Simulation summary

V2W2O11 (space group Pbam, no. 55); a learned potential, on slabs that it relaxed and DFT didn't; mean surface energy of the equilibrium shape, from slabs that a learned potential relaxed and DFT didn't: 0.46 J/m²; share of the equilibrium shape on its main form of face, from slabs that a learned potential relaxed and DFT didn't: 44 %; flatness of the equilibrium shape, from slabs that a learned potential relaxed and DFT didn't: 1.36; elongation of the equilibrium shape, from slabs that a learned potential relaxed and DFT didn't: 1.26; sphericity of the equilibrium shape, from slabs that a learned potential relaxed and DFT didn't: 0.89